Calculations on the reaction chd* → cyclo[CH2CHCHCHCHCH]* + H* on Ir(111) precovered with 1.9 hfac per nm² (1.61 nm² cell, chd: 1,3-cyclohexadiene, hfac: hexafluoroacetylacetonate) with optB88-vdW//rev-vdW-DF2 (remark: the same calculation in rev-vdW-DF2 missed its lab check on clean surfaces' barriers) yield a forward activation barrier from the adsorbed reactant of 0.54 eV. With RPBE//rev-vdW-DF2, we obtain for the reaction N2O* → NO* + N* on Ru(0001) precovered with 2.9 tmm per nm² (1.02 nm² cell, tmm: trimethylenemethane) (remark: the reactant is unbound in this method, so this means little) a forward activation barrier from the adsorbed reactant of 0.19 eV. With optB88-vdW//rev-vdW-DF2, we obtain for the reaction AlH(CH3)2F* → AlH(CH3)2* + F* on Al/Ru-terminated RuAl(110) (remark: the same calculation in rev-vdW-DF2 missed its lab check; the barrier may be too low, as DFT didn't follow the whole path) a forward activation barrier from the adsorbed reactant of 0.75 eV. Calculations on the reaction Rh(acac)(cod)* → Rh(cod)* + acac* on Rh(100) (acac: acetylacetonate, cod: 1,5-cyclooctadiene) with rev-vdW-DF2 (remark: this method missed its lab check) yield a forward activation barrier from the adsorbed reactant of 0.53 eV and an apparent activation energy relative to the gas-phase reactant of -2.74 eV.